With HSE06 on r²SCAN geometries, we obtain for an In atom (neighbours O at 2.06, 2.12, 2.21, 2.23, 2.28 and 2.57 Å; nearest metal In at 3.18 Å; 4.34 Å from the defect) at an O vacancy (charge +1; the missing O was bonded to 4 In; nearest metals In at 2.0 Å, In at 2.3 Å, In at 2.4 Å, In at 2.6 Å and In at 3.7 Å) in amorphous 5:1:3 indium-gallium-zinc oxide (remark: a learned potential made the glass; it may ionize in a larger cell; this form is never the stable one in HSE06) a net s spin on the atom (in its PAW sphere) of 0.004 electrons, a net p spin on the atom (in its PAW sphere) of 0.001 electrons and a net d spin on the atom (in its PAW sphere) of 0.000 electrons. Calculations on a surface Hf atom (bonded to 6 O, and to O of the adsorbate; 1.1 Å below the adsorbate-free surface's top heavy atom) beside the adsorbed product of the step O-H* + MoO2Cl2 → O-MoO2Cl* + HCl on hydroxyl-covered monoclinic HfO₂(001) with a bridging OH density of 7.6 × 10¹⁴ cm⁻² (coverage 0.95 per nm²) with PBEsol ΔSCF on r²SCAN+rVV10 geometries (remark: its lab check passed, but had no case like this; the product may have lower forms; less sure for a transition metal in a compound) yield a core-level Hf 4f7/2 binding-energy shift (relative to the substrate's own line) of -0.13 eV. Calculations on the reaction CH2CH(C)O* → CHCH(C)O* + H* on Mo(111) with optB88-vdW//rev-vdW-DF2 (remark: the same calculation in rev-vdW-DF2 missed its lab check) yield an activation barrier from the adsorbed reactant of 0.70 eV. Calculations on the reaction SiH2SiH2* → 2 SiH2* on Si-terminated NbSi2(10-12) with rev-vdW-DF2 yield a Si-Si distance in the transition state (breaking bond) of 3.02 Å, a magnitude of the transition state's imaginary frequency (rigid slab) of 30 cm-1, a net Bader charge on the adsorbate in the transition state of -0.51 e and a zero-point correction to the forward barrier of 0.00 eV. With HSE06 ΔSCF on r²SCAN+rVV10 geometries, we obtain for a C atom (in a molecule with no bond to the surface; bonded to H, O and C) of intact adsorbed benzaldehyde on α-cristobalite SiO2(101) with 4.9 single silanols per nm² (coverage 0.61 per nm²) (remark: its lab check passed, but had no case like this; less sure, as electrons probably drifted into a level that the hole pulls down) a core-level C 1s binding energy (from the vacuum level of the adsorbate-free surface, calibrated to one measured line) of 293.54 eV. With CCSD(T)//PBE0-D3(BJ), we obtain for the gas-phase reaction CuCl(CNMe) → CuCl + CNMe (CNMe: methyl isocyanide) a bond dissociation enthalpy at 298 K of 231.7 kJ/mol. With r²SCAN+rVV10, we obtain for an N atom (bonded to 2 C and Zr, and to Ti of the surface; N-C 1.46 to 1.47 Å, N-Zr 2.33 Å, N-surface Ti 2.26 Å; one of 2 alike) of intact adsorbed ZrCp(NMe2)3 on bare TiN(100) (coverage 0.86 per nm²) a height above the adsorbate-free surface's top heavy atom of 2.3 Å. Calculations on Sc3Cu4Ge4 (Immm) (r2SCAN structure, axes a < b < c) with HSE06 + Boltzmann transport with a constant relaxation time (remark: the same calculation in r2SCAN missed its lab check on Hall coefficients for a constant mean free path; a component's sign depends on the scattering that is assumed; so anisotropic that a polycrystal's value can lie far from the mean) yield an ordinary weak-field Hall coefficient at 295 K (negative if electron-like) (field along a) of 5.81 ×10⁻¹⁰ m³/C, an ordinary weak-field Hall coefficient at 295 K (negative if electron-like) (field along b) of -0.461 ×10⁻¹⁰ m³/C, an ordinary weak-field Hall coefficient at 295 K (negative if electron-like) (field along c) of 9.97 ×10⁻¹⁰ m³/C and an ordinary weak-field Hall coefficient at 295 K (negative if electron-like) (averaged over directions) of 5.11 ×10⁻¹⁰ m³/C.